First-principles data

Task: estimate the PET-OMAD-S (machine-learned potential) result for TiWAl6 (P4/mmm, no. 123).
Answer: volume 15.1 Å³/atom

Q: What does PBEsol give for ZrMoN2 (R-3m, no. 166) ((0001) in-plane biaxial strain of +0.75%)?
A: The volume is 10.8 Å³/atom.